Task: estimate the transition-state theory on r2SCAN+rVV10 result for the reaction O-H* + Si(nPr)Cl3 → O-SiCl3* + C3H8 (first ligand exchange) on hydroxylated α-cristobalite SiO₂(101) with 4.9 single silanols per nm² (lateral cell area of 1.63 nm²) (remark: this method missed its lab check on barriers).
Answer: log10 of the rate of crossing the barrier in s⁻¹ (from the gas at 1 Torr, per free site, 100 °C) -18.5, log10 of the rate of crossing the barrier in s⁻¹ (from the gas at 1 Torr, per free site, 200 °C) -14.8, log10 of the rate of crossing the barrier in s⁻¹ (from the gas at 1 Torr, per free site, 300 °C) -12.4, log10 of the rate of crossing the barrier in s⁻¹ (from the gas at 1 Torr, per free site, 400 °C) -10.7, log10 of the rate constant of crossing the barrier in s⁻¹ (from the adsorbed state, 100 °C) -12.9 and log10 of the rate constant of crossing the barrier in s⁻¹ (from the adsorbed state, 200 °C) -7.8

Q: What does transition-state theory on RPBE//r2SCAN+rVV10 give for the etch step H2O2(g) → H2O (near the surface, with no covalent bond to it) + O (on its neighbour Si and the site's own Si), with the surface's Si-Si (the named bond) parted (the first reaction of H2O2 near the Si-Si back bond of (*Si)2Si(OH)2; once the site has reacted with 1 H2O) on Si(100)-(2×1), with one H on each dimer atom (1.18 nm² cell) (remark: r2SCAN+rVV10 missed its lab check on barriers; another bond may react more easily)?
A: The log10 of the rate of crossing the barrier in s⁻¹ (from the gas at 1 Torr, per free site, 25 °C) is -10.1, the log10 of the rate of crossing the barrier in s⁻¹ (from the gas at 1 Torr, per free site, 250 °C) is -5.3, the log10 of the rate of crossing the barrier in s⁻¹ (from the gas at 1 Torr, per free site, 600 °C) is -2.5 and the log10 of the rate constant of crossing the barrier in s⁻¹ (from the adsorbed state, 25 °C) is -0.7.